Calculated properties

finite-field PBEsol gives those unreacted Si-H bonds that were held in place (4 per cell) around the step Si-H* + Hf(NEtMe)4 → Si-Hf(NEtMe)3* + HNEtMe on Si(111):H with one H on every atop site (1.2 nm² cell) (remark: not checked against measurements; each bond is taken as a local mode) a total IR int. of their str. modes (before step, out-of-plane E-field) of 46 km/mol.